DFT results

Compound & System & Theory & Remark & Initial-state Zn 1s core-level shift (CLS) from the mean Zn binding energy in the defect-free film [eV] & Zn 1s binding energy shift without final-state effects, relative to the same atom in the absence of the defect [eV] \\
\hline
amorphous InGaZnO4 of low density (4.75 g/cm³) & Zn atom (bonded to 5 O; 3.52 Å from the defect) at interstitial H (charge -1; as H on metal; nearest metals Ga at 1.6 Å, Ga at 3.3 Å, Zn at 3.5 Å, Zn at 3.5 Å and Ga at 3.6 Å) & r²SCAN & not checked against measurements; a learned potential made the glass; usually not the lowest form at this charge; includes a lasting rearrangement of the glass; without the cell's charged background, about 0.2 eV higher per unit of positive charge; with the core hole its sign may differ & 0.23 & -0.06 \\
amorphous In-Ga-Zn oxide (In:Ga:Zn = 1:2:1) & Zn atom (bonded to 4 O; 3.41 Å from the defect) at an O vacancy (charge 0; the missing O was bonded to 3 Ga; nearest metals Ga at 1.6 Å, Ga at 1.6 Å, Ga at 2.4 Å, Ga at 3.2 Å and Zn at 3.4 Å) & r²SCAN & not checked against measurements; a learned potential made the glass; with the core hole its sign may differ & -0.01 & 0.00 \\
amorphous mixed oxide of indium, gallium and zinc in the atomic proportions 5:1:6 & Zn atom (bonded to 4 O; 2.37 Å from the defect) at an O vacancy (charge 0; the missing O was bonded to 1 In and 3 Zn; nearest metals In at 1.5 Å, Zn at 1.5 Å, Zn at 2.4 Å, Zn at 2.9 Å and In at 3.5 Å) & r²SCAN & not checked against measurements; a learned potential made the glass; it may ionize in a larger cell; with the core hole its sign may differ & 0.56 & 0.57 \\
amorphous In-Ga-Zn oxide (In:Ga:Zn = 4:2:3) & Zn atom (bonded to 4 O; 3.25 Å from the defect) at an O vacancy holding one H (charge -1; as H on metal; the missing O was bonded to 3 In and 1 Zn; nearest metals In at 2.2 Å, In at 2.2 Å, Zn at 2.3 Å, In at 2.3 Å and Ga at 3.2 Å) & r²SCAN & not checked against measurements; a learned potential made the glass; it may ionize in a larger cell; metals trap two of the electrons, and in HSE06 such forms are almost never as stable as charge +1; without the cell's charged background, about 0.2 eV higher per unit of positive charge; with the core hole its sign may differ & 0.26 & -0.03 \\
amorphous In-Ga-Zn oxide (In:Ga:Zn = 1:1:2) & Zn atom (bonded to 5 O; 3.59 Å from the defect) at an O vacancy (charge +2; the missing O was bonded to 2 Ga and 1 Zn; nearest metals Ga at 2.1 Å, Zn at 2.4 Å, Zn at 3.1 Å, Ga at 3.2 Å and Zn at 3.5 Å) & r²SCAN & not checked against measurements; a learned potential made the glass; without the cell's charged background, about 0.2 eV higher per unit of positive charge; with the core hole its sign may differ & -0.04 & 0.20 \\
amorphous Ga-Zn oxide (Ga:Zn = 1:5) & Zn atom (bonded to 4 O; 2.49 Å from the defect) at an O vacancy holding two H (charge +2; as one H on metal and a hydroxyl; the missing O was bonded to 4 Zn; nearest metals Zn at 2.1 Å, Zn at 2.2 Å, Zn at 2.3 Å, Zn at 2.8 Å and Zn at 3.7 Å) & r²SCAN & not checked against measurements; a learned potential made the glass; without the cell's charged background, about 0.2 eV higher per unit of positive charge; with the core hole its sign may differ & 0.02 & 0.30 \\
amorphous mixed oxide of indium, gallium and zinc in the atomic proportions 10:1:1 & Zn atom (bonded to 4 O; to 5 O without the defect; 2.27 Å from the defect) at an O vacancy (charge +2; the missing O was bonded to 3 In and 1 Zn; nearest metals Zn at 2.3 Å, In at 2.3 Å, In at 2.4 Å, In at 2.7 Å and Zn at 3.1 Å) & r²SCAN & not checked against measurements; a learned potential made the glass; without the cell's charged background, about 0.2 eV higher per unit of positive charge; with the core hole its sign may differ & 0.36 & 0.56 \\
amorphous mixed oxide of indium, gallium and zinc in the atomic proportions 1:3:6 & Zn atom (bonded to 4 O; 3.09 Å from the defect) at interstitial H (charge +1; as a hydroxyl; nearest metals Zn at 2.4 Å, Ga at 2.4 Å, Ga at 2.5 Å, Ga at 2.5 Å and Zn at 2.6 Å) & r²SCAN & not checked against measurements; a learned potential made the glass; includes a lasting rearrangement of the glass; without the cell's charged background, about 0.2 eV higher per unit of positive charge; with the core hole its sign may differ & -0.01 & -0.01 \\
a-GaZnO (Ga:Zn = 1:2) & Zn atom (bonded to 4 O; 3.13 Å from the defect) at an O vacancy (charge +2; the missing O was bonded to 2 Ga and 2 Zn; nearest metals Zn at 1.6 Å, Zn at 2.1 Å, Ga at 2.4 Å, Ga at 2.9 Å and Zn at 3.1 Å) & r²SCAN & not checked against measurements; a learned potential made the glass; includes a lasting rearrangement of the glass; without the cell's charged background, about 0.2 eV higher per unit of positive charge; with the core hole its sign may differ & 0.23 & -0.05 \\
a-InZnO (In:Zn = 1:1) & Zn atom (bonded to 4 O; 3.26 Å from the defect) at an O vacancy holding one H (charge +1; as H on metal; the missing O was bonded to 3 In and 1 Zn; nearest metals In at 2.0 Å, In at 2.3 Å, In at 2.5 Å, Zn at 2.6 Å and Zn at 2.6 Å) & r²SCAN & not checked against measurements; a learned potential made the glass; without the cell's charged background, about 0.2 eV higher per unit of positive charge; with the core hole its sign may differ & 0.02 & 0.07 \\
amorphous mixed oxide of indium, gallium and zinc in the atomic proportions 1:1:4 & Zn atom (with a share of the trapped electrons; neighbours O at 1.89, 2.02 and 2.06 Å; nearest metal Ga at 2.35 Å; 2.35 Å from the defect) at interstitial H (charge -1; as a hydroxyl; nearest metals Zn at 2.3 Å, In at 2.6 Å, Ga at 2.7 Å, In at 2.8 Å and Ga at 2.8 Å) & r²SCAN & not checked against measurements; a learned potential made the glass; it may ionize in a larger cell; metals trap two of the electrons, and in HSE06 such forms are almost never as stable as charge +1; without the cell's charged background, about 0.2 eV higher per unit of positive charge; with the core hole its sign may differ & 0.62 & 0.78 \\
amorphous mixed oxide of indium, gallium and zinc in the atomic proportions 2:1:2 & Zn atom (bonded to 4 O; to 5 O without the defect; 3.93 Å from the defect) at an O vacancy (charge 0; the missing O was bonded to 1 In and 2 Ga; nearest metals Ga at 1.6 Å, Ga at 1.6 Å, In at 2.7 Å, Ga at 3.2 Å and Zn at 3.3 Å) & r²SCAN & not checked against measurements; a learned potential made the glass; with the core hole its sign may differ & 0.20 & 0.24 \\